[harmonic transition-state theory on RPBE//rev-vdW-DF2] surface reaction CH3CC_ads → CH2CC_ads + H_ads on IrAl(110), Al/Ir termination: log10 k_fwd (s⁻¹) at 200 °C = 3.1, log10 k_fwd (s⁻¹) at 300 °C = 4.8, log10 k_fwd (s⁻¹) at 400 °C = 6.0, log10 of the reverse rate coefficient in s⁻¹ per surface site at 300 °C, for unit coverages of the reacting species = 5.7
[harmonic transition-state theory on r2SCAN+rVV10//rev-vdW-DF2] *CH2CHC(O)CHCCHC → *CHCHC(O)CHCCHC + *H over Ru(0001) (remark: the same calculation in rev-vdW-DF2 missed its lab check on barriers): log10 k_fwd (s⁻¹) at 200 °C = 10.1, log10 k_fwd (s⁻¹) at 300 °C = 10.6, log10 k_fwd (s⁻¹) at 400 °C = 11.0, log10 of the reverse rate coefficient in s⁻¹ per surface site at 300 °C, for unit coverages of the reacting species = 7.0
[harmonic transition-state theory on rev-vdW-DF2] CHNCH* → HCN* + CH* on Si-terminated CoSi2(111) (remark: this method missed its lab check on barriers): log10 k_fwd (s⁻¹) at 200 °C = 2.2, log10 k_fwd (s⁻¹) at 300 °C = 4.1, log10 k_fwd (s⁻¹) at 400 °C = 5.4, log10 of the reverse rate coefficient in s⁻¹ per surface site at 300 °C, for unit coverages of the reacting species = 7.1
[harmonic transition-state theory on rev-vdW-DF2] the reaction Mo(OH)Cl4* + H* → MoCl4* + H2O* on Si-terminated Mo3Si(110) (remark: this method missed its lab check on barriers; only an estimate, as no saddle converged; further bonds break past the saddle): log10 of the forward rate constant in s⁻¹ at 200 °C, per site at unit coverages = 2.1, log10 of the forward rate constant in s⁻¹ at 300 °C, per site at unit coverages = 4.2, log10 of the forward rate constant in s⁻¹ at 400 °C, per site at unit coverages = 5.6, log10 of the reverse rate coefficient in s⁻¹ per surface site at 300 °C, for unit coverages of the reacting species = 5.1
[harmonic transition-state theory on RPBE//rev-vdW-DF2] elementary step CH3* → CH2* + H* over the silicon-terminated (021) facet of C49-phase TiSi2 (axis convention a < c < b): log10 k_fwd (s⁻¹) at 200 °C = 3.4, log10 k_fwd (s⁻¹) at 300 °C = 5.1, log10 k_fwd (s⁻¹) at 400 °C = 6.2, log10 of the reverse rate coefficient in s⁻¹ per surface site at 300 °C, for unit coverages of the reacting species = 8.7
[harmonic transition-state theory on r2SCAN+rVV10//rev-vdW-DF2] reaction W((CH3)3CN)2* → W(CH3C(CH2)(CH3)N)((CH3)3CN)* + H* on Si-terminated tetragonal WSi2(112) (remark: the same calculation in rev-vdW-DF2 missed its lab check on barriers): log10 k_fwd (s⁻¹) at 200 °C = -2.1, log10 k_fwd (s⁻¹) at 300 °C = 0.5, log10 k_fwd (s⁻¹) at 400 °C = 2.3, log10 of the reverse rate coefficient in s⁻¹ per surface site at 300 °C, for unit coverages of the reacting species = -7.2
[harmonic transition-state theory on RPBE//rev-vdW-DF2] cyclo[C(CHCH)CHCHCHCHCH]* + O* → cyclo[C(CCH)CHCHCHCHCH]* + OH* on Mo(110): log10 of the forward rate constant in s⁻¹ at 200 °C, per site at unit coverages = -6.0, log10 of the forward rate constant in s⁻¹ at 300 °C, per site at unit coverages = -2.6, log10 of the forward rate constant in s⁻¹ at 400 °C, per site at unit coverages = -0.2, log10 of the reverse rate coefficient in s⁻¹ per surface site at 300 °C, for unit coverages of the reacting species = 1.3
[harmonic transition-state theory on optB88-vdW//rev-vdW-DF2] reaction NH3* + Br* → NH2* + HBr* on the N/Ti-terminated TiN(100) surface (remark: the same calculation in rev-vdW-DF2 missed its lab check on barriers; freeing the products takes more than this barrier; a lower minimum lies just before the saddle; no saddle was found on the path; a reactant or product has no intact minimum): log10 of the forward rate constant in s⁻¹ at 200 °C, per site at unit coverages = -6.6, log10 of the forward rate constant in s⁻¹ at 300 °C, per site at unit coverages = -3.0, log10 of the forward rate constant in s⁻¹ at 400 °C, per site at unit coverages = -0.4
[harmonic transition-state theory on RPBE//rev-vdW-DF2] elementary step MoOCl2* + * → MoCl2* + O* on Mo5Si3(110) with Si termination: log10 k_fwd (s⁻¹) at 200 °C = 4.5, log10 k_fwd (s⁻¹) at 300 °C = 6.0, log10 k_fwd (s⁻¹) at 400 °C = 7.1, log10 of the reverse rate coefficient in s⁻¹ per surface site at 300 °C, for unit coverages of the reacting species = 0.7
[harmonic transition-state theory on optB88-vdW//rev-vdW-DF2] C6* chain scission to 2 CCC* on Rh(211), chain-C6: a chain of bare carbon atoms (remark: the same calculation in rev-vdW-DF2 missed its lab check on barriers): log10 k_fwd (s⁻¹) at 200 °C = -0.8, log10 k_fwd (s⁻¹) at 300 °C = 1.8, log10 k_fwd (s⁻¹) at 400 °C = 3.6, log10 of the reverse rate coefficient in s⁻¹ per surface site at 300 °C, for unit coverages of the reacting species = 0.5
[harmonic transition-state theory on optB88-vdW//rev-vdW-DF2] carbon-depositing step CH3NC* → CH3N* + C* on aluminum-terminated RuAl(100) (remark: the same calculation in rev-vdW-DF2 missed its lab check on barriers): log10 k_fwd (s⁻¹) at 200 °C = 1.0, log10 k_fwd (s⁻¹) at 300 °C = 3.2, log10 k_fwd (s⁻¹) at 400 °C = 4.8, log10 of the reverse rate coefficient in s⁻¹ per surface site at 300 °C, for unit coverages of the reacting species = 6.1
[harmonic transition-state theory on rev-vdW-DF2] *BH2Br → *BH2 + *Br over W(110) (remark: this method missed its lab check on barriers): log10 k_fwd (s⁻¹) at 200 °C = 12.5, log10 k_fwd (s⁻¹) at 300 °C = 12.6, log10 k_fwd (s⁻¹) at 400 °C = 12.7, log10 of the reverse rate coefficient in s⁻¹ per surface site at 300 °C, for unit coverages of the reacting species = 3.6, common logarithm of the reaction probability per molecule striking the surface from the gas at 300 °C = 0.0
[harmonic transition-state theory on RPBE//rev-vdW-DF2] HF* + * → F* + H* on Co(0001), with * a surface site: log10 k_fwd (s⁻¹) at 200 °C = 5.2, log10 k_fwd (s⁻¹) at 300 °C = 6.3, log10 k_fwd (s⁻¹) at 400 °C = 7.1, log10 of the reverse rate coefficient in s⁻¹ per surface site at 300 °C, for unit coverages of the reacting species = 3.4, common logarithm of the reaction probability per molecule striking the surface from the gas at 300 °C = -6.8
[harmonic transition-state theory on rev-vdW-DF2] reaction MoO2Br2* + Si* → MoO2Br* + SiBr* on Si-terminated tetragonal MoSi2(112) precovered with 12.1 O per nm², simulation cell of 1.24 nm² in the surface plane (remark: this method missed its lab check on clean surfaces' barriers; the surface itself rearranges; the layer rearranges into a higher form than its reference, and a lower one may exist; it may split as it lands; the layer has a lower arrangement that the search missed; the barrier may be too high, as the path starts above the reactants' lowest state; the saddle has no imaginary mode on a rigid slab; may include a further rebuilding of the surface): log10 of the forward rate constant in s⁻¹ at 200 °C, per site at unit coverages = -19.0, log10 of the forward rate constant in s⁻¹ at 300 °C, per site at unit coverages = -13.9, log10 of the forward rate constant in s⁻¹ at 400 °C, per site at unit coverages = -10.3
[harmonic transition-state theory on rev-vdW-DF2] SiH2F2* → SiHF2* + H* step on the Si-terminated RhSi(011) slab (MnP prototype, axes b < a < c) (remark: this method missed its lab check on barriers; the barrier may be too low, as DFT didn't follow the whole path): log10 k_fwd (s⁻¹) at 200 °C = 13.0, log10 k_fwd (s⁻¹) at 300 °C = 13.0, log10 k_fwd (s⁻¹) at 400 °C = 13.0, log10 of the reverse rate coefficient in s⁻¹ per surface site at 300 °C, for unit coverages of the reacting species = 5.5, common logarithm of the reaction probability per molecule striking the surface from the gas at 300 °C = 0.0
[harmonic transition-state theory on optB88-vdW//rev-vdW-DF2] reaction Al(N(CH3)2)(iPr-amd)* → Al(iPr-amd)* + N(CH3)2* on Al/Ni-terminated NiAl(110), iPr-amd: N,N'-diisopropylacetamidinate (remark: the same calculation in rev-vdW-DF2 missed its lab check on barriers; the saddle has no imaginary mode on a rigid slab; the saddle is mainly another motion than the bond's breaking): log10 k_fwd (s⁻¹) at 200 °C = 2.4, log10 k_fwd (s⁻¹) at 300 °C = 4.3, log10 k_fwd (s⁻¹) at 400 °C = 5.7, log10 of the reverse rate coefficient in s⁻¹ per surface site at 300 °C, for unit coverages of the reacting species = 9.3